AlBN₂ (space group Pmn2₁, No. 31) by DFT (PBEsol) → ε(0) 9.6
(001)-oriented MnFeAl₂Sn₂ surface (space group P4̄m2, No. 115), d_slab = 6.0 Å by DFT (PBE) → density of states within about 0.2 eV of the Fermi energy 0.796 states/eV per atom, spin polarization around the Fermi energy -31.92 %, highest spin moment of any atom 2.405 μ_B